Calculated properties

Pm-3m YZn(110) on Pa-3 ZnSe2(110) by r2SCAN+rVV10 → shortest distance across 2.39 Å, interface dipole -0.44 eV
Ti3Pd5 on 3C-SiC(110) by r2SCAN with HSE06 band edges (remark: this method failed its lab check) → electron barrier 0.34 eV, hole barrier 1.88 eV
a-B0.9Be0.1O1.45 on a GaN substrate by r2SCAN with hybrid band edges (remark: a learned potential made the glass; this method failed a lab check: barrier for electrons) → electron barrier 4.656 eV
P-3m1 Nd2O2Se(01-11) on P4/nmm LaCuOSe(101) by r2SCAN+rVV10 → work of separation 0.57 J/m², shortest distance across 2.41 Å, interface dipole -0.23 eV
CoSn2/AlGaAs2(110) contact by r2SCAN → interface energy 0.77 J/m²
TiAl3(101)/Mg2Sn(110) interface by r2SCAN+rVV10 with HSE06 band edges (remark: this method failed a lab check: a barrier's change between two metals on one substrate) → electron barrier 0.10 eV, hole barrier -0.06 eV
crystalline Mo3TiC4 on top of a-Al2O3, with 4.5 O/nm² at the interface by r2SCAN (remark: a learned potential made the glass; this method failed its lab check) → effective work function 4.255 eV
F-43m ZnS(110) on I-42d CuAlS2(110) by r2SCAN+rVV10 → work of separation 1.42 J/m², shortest distance across 2.26 Å, interface dipole -0.29 eV
Fd-3m LiZn(111) on P-3m1 BaMg2As2(0001) by r2SCAN+rVV10 → shortest distance across 2.76 Å, interface dipole 0.13 eV
Ti2AlN(0001)/ZnSnSb2(110) interface by r2SCAN+rVV10 with HSE06 band edges (remark: this method failed a lab check: a barrier's change between two metals on one substrate) → electron barrier 0.19 eV, hole barrier 0.18 eV
a-Ta0.9Si0.1O2.45 on a GaN substrate by r2SCAN (remark: a learned potential made the glass) → insulator density 6.318 g/cm³, insulator's optical permittivity 3.670
largely disordered Ba3Pt on top of a-ZrO2, with 2 O/nm² at the interface by r2SCAN (remark: a learned potential made the glass; this method failed its lab check) → effective work function 3.382 eV